Compound, System, Functional, Remark, Result
amorphous In-Ga-Zn oxide (In:Ga:Zn = 1:2:1), "O atom (bonded to 2 In and 2 Zn; 3.22 Å from the defect) at an O vacancy holding two H (charge +2; as one H on metal and a hydroxyl; the missing O was bonded to 1 In, 2 Ga and 1 Zn; nearest metals Zn at 1.8 Å, In at 2.0 Å, Ga at 2.4 Å, Ga at 2.8 Å and Ga at 3.2 Å)", r2SCAN, "such values missed their lab check; a learned potential made the glass; includes a lasting rearrangement of the glass; the sign means little, as η is near 1", nuclear quadrupole coupling constant C_Q of ¹⁷O -2.18 MHz; asymmetry parameter η of the electric field gradient tensor 0.93
amorphous In-Zn-O with In:Zn = 5:1, "O atom (of a hydroxyl; neighbours Zn at 2.04 Å (which has 4 O), In at 2.20 Å (6 O), Zn at 2.25 Å (4 O); H at 0.965 Å; 0.97 Å from the defect) at interstitial H (charge +1; as a hydroxyl; nearest metals Zn at 2.6 Å, In at 2.7 Å, Zn at 2.8 Å, In at 2.9 Å and In at 3.2 Å)", r2SCAN, such values missed their lab check; a learned potential made the glass, nuclear quadrupole coupling constant C_Q of ¹⁷O -6.56 MHz; asymmetry parameter η of the electric field gradient tensor 0.53
"InGaZnO4 (amorphous, quench rate = 270 K/ps)", "O atom (bonded to 1 In, 1 Ga and 1 Zn; 3.41 Å from the defect) at interstitial H (charge -1; as a hydroxyl; nearest metals Ga at 2.4 Å, In at 2.5 Å, Zn at 2.6 Å, In at 2.7 Å and Zn at 2.7 Å)", LAK on r2SCAN geometries, "such values missed their lab check; a learned potential made the glass; it may ionize in a larger cell; metals trap two of the electrons, and in HSE06 such forms are almost never as stable as charge +1; includes a lasting rearrangement of the glass; the sign means little, as η is near 1", nuclear quadrupole coupling constant C_Q of ¹⁷O 3.21 MHz
amorphous 1:3:6 indium-gallium-zinc oxide, "O atom (bonded to 1 Ga and 3 Zn; 2.92 Å from the defect) at interstitial H (charge +1; as a hydroxyl; nearest metals Zn at 2.5 Å, Zn at 2.7 Å, In at 2.7 Å, Zn at 2.7 Å and Ga at 2.8 Å)", r2SCAN, such values missed their lab check; a learned potential made the glass; includes a lasting rearrangement of the glass, nuclear quadrupole coupling constant C_Q of ¹⁷O -2.52 MHz; asymmetry parameter η of the electric field gradient tensor 0.68
amorphous In-Ga-Zn oxide (In:Ga:Zn = 10:1:1), "O atom (bonded to 3 In; 3.26 Å from the defect) at interstitial H (charge -1; as a hydroxyl; nearest metals Ga at 2.4 Å, In at 2.8 Å, In at 3.0 Å, In at 3.1 Å and In at 3.1 Å)", r2SCAN, "such values missed their lab check; a learned potential made the glass; metals trap two of the electrons, and in HSE06 such forms are almost never as stable as charge +1; includes a lasting rearrangement of the glass", nuclear quadrupole coupling constant C_Q of ¹⁷O 5.79 MHz; asymmetry parameter η of the electric field gradient tensor 0.30
amorphous 5:1:3 indium-gallium-zinc oxide, "O atom (neighbours Ga at 1.80 Å (which has 3 O), Zn at 1.91 Å (4 O), Zn at 1.96 Å (4 O); 2.73 Å from the defect) at an O vacancy holding one H (charge -1; as H on metal; the missing O was bonded to 2 In, 1 Ga and 1 Zn; nearest metals Ga at 2.0 Å, In at 2.2 Å, In at 2.2 Å, Zn at 2.3 Å and In at 3.4 Å)", LAK on r2SCAN geometries, "such values missed their lab check; a learned potential made the glass; it may ionize in a larger cell; metals trap two of the electrons, and in HSE06 such forms are almost never as stable as charge +1", nuclear quadrupole coupling constant C_Q of ¹⁷O 4.76 MHz; asymmetry parameter η of the electric field gradient tensor 0.82
amorphous In-Ga-Zn oxide (In:Ga:Zn = 1:4:1), "O atom (bonded to 2 In and 1 Ga; 1.58 Å from the defect) at interstitial H (charge -1; as a hydroxyl; nearest metals Ga at 2.4 Å, Zn at 2.6 Å, In at 2.8 Å, In at 2.9 Å and Ga at 3.2 Å)", r2SCAN, "such values missed their lab check; a learned potential made the glass; metals trap two of the electrons, and in HSE06 such forms are almost never as stable as charge +1", nuclear quadrupole coupling constant C_Q of ¹⁷O 2.45 MHz; asymmetry parameter η of the electric field gradient tensor 0.41
amorphous In-Ga-O with In:Ga = 1:5, "O atom (bonded to 1 In and 2 Ga; 3.23 Å from the defect) at an O vacancy holding one H (charge -1; as H on metal; the missing O was bonded to 3 Ga; nearest metals Ga at 2.1 Å, Ga at 2.2 Å, Ga at 2.3 Å, Ga at 3.1 Å and Ga at 3.7 Å)", HSE06 on r2SCAN geometries, "such values missed their lab check; a learned potential made the glass; metals trap two of the electrons, and in HSE06 such forms are almost never as stable as charge +1; includes a lasting rearrangement of the glass", nuclear quadrupole coupling constant C_Q of ¹⁷O 3.74 MHz
amorphous In-Ga-O with In:Ga = 1:1, "O atom (bonded to 1 In and 2 Ga; 2.67 Å from the defect) at an O vacancy holding one H (charge -1; as H on metal; the missing O was bonded to 1 In and 2 Ga; nearest metals Ga at 1.9 Å, Ga at 2.1 Å, In at 2.2 Å, In at 3.5 Å and Ga at 3.7 Å)", HSE06 on r2SCAN geometries, "such values missed their lab check; a learned potential made the glass; metals trap two of the electrons, and in HSE06 such forms are almost never as stable as charge +1", nuclear quadrupole coupling constant C_Q of ¹⁷O 4.68 MHz
amorphous 2:1:2 indium-gallium-zinc oxide, "O atom (neighbours Zn at 1.99 Å (which has 3 O), Zn at 2.00 Å (4 O), Zn at 2.01 Å (5 O), In at 2.27 Å (5 O); 2.97 Å from the defect) at an O vacancy holding one H (charge -1; as H on metal; the missing O was bonded to 1 In, 1 Ga and 1 Zn; nearest metals Ga at 1.9 Å, Zn at 1.9 Å, In at 2.2 Å, In at 3.5 Å and Ga at 3.5 Å)", r2SCAN, "such values missed their lab check; a learned potential made the glass; it may ionize in a larger cell; metals trap two of the electrons, and in HSE06 such forms are almost never as stable as charge +1", nuclear quadrupole coupling constant C_Q of ¹⁷O -3.30 MHz; asymmetry parameter η of the electric field gradient tensor 0.71
amorphous 2:2:1 indium-gallium-zinc oxide, "O atom (bonded to 2 Ga and 1 Zn at 1.85 to 1.94 Å), sample 8, generated by quenching, no defect introduced", r2SCAN, such values missed their lab check; a learned potential made the glass, nuclear quadrupole coupling constant C_Q of ¹⁷O 6.19 MHz; asymmetry parameter η of the electric field gradient tensor 0.51
amorphous 2:1:1 indium-gallium-zinc oxide, "O atom (bonded to 2 In, 1 Ga and 1 Zn at 1.91 to 2.16 Å), sample 4, generated by quenching, no defect introduced", LAK on r2SCAN geometries, such values missed their lab check; a learned potential made the glass, nuclear quadrupole coupling constant C_Q of ¹⁷O 0.42 MHz
amorphous 4:2:3 indium-gallium-zinc oxide, "O atom (bonded to 3 In and 1 Ga; 3.95 Å from the defect) at interstitial H (charge -1; as a hydroxyl; nearest metals Zn at 2.6 Å, In at 2.6 Å, In at 2.7 Å, Ga at 2.8 Å and Ga at 3.1 Å)", LAK on r2SCAN geometries, "such values missed their lab check; a learned potential made the glass; it may ionize in a larger cell; metals trap two of the electrons, and in HSE06 such forms are almost never as stable as charge +1", nuclear quadrupole coupling constant C_Q of ¹⁷O 2.75 MHz
amorphous 3:2:1 indium-gallium-zinc oxide, "O atom (bonded to 3 In and 1 Ga at 1.95 to 2.37 Å), sample 1, generated by quenching, no defect introduced", r2SCAN with semicore states, such values missed their lab check; a learned potential made the glass, nuclear quadrupole coupling constant C_Q of ¹⁷O 2.15 MHz
amorphous In-Ga oxide (In:Ga = 2:1), "O atom (bonded to 4 In at 2.12 to 2.30 Å), defect-free, quenched sample 2", LAK on r2SCAN geometries, such values missed their lab check; a learned potential made the glass, nuclear quadrupole coupling constant C_Q of ¹⁷O -1.88 MHz
amorphous Ga-Zn oxide (Ga:Zn = 1:2), "O atom (bonded to 1 Ga and 2 Zn at 1.80 to 1.96 Å), defect-free, quenched sample 1", r2SCAN with semicore states, such values missed their lab check; a learned potential made the glass, nuclear quadrupole coupling constant C_Q of ¹⁷O 4.54 MHz